Formula  Space group  System  Method  Remark  Result
wurtzite CdS  P63mc  interstitial Fe  DD-RSH-CAM  the guest may have taken a host atom's site  distance between Fe and its nearest neighbor S in the +3 charge state 2.27 Å
iron adatom on a free-standing trigonal-prismatic (2H) MoS$_{2}$ monolayer  -  -  HSE06  such sites, shapes and spins missed their lab check  shortest Fe–S interatomic distance at charge -1 2.19 Å; Fe height above the top atomic layer in charge state -1 1.09 Å; Q$_{B}$(Fe) at q = -1 0.70 e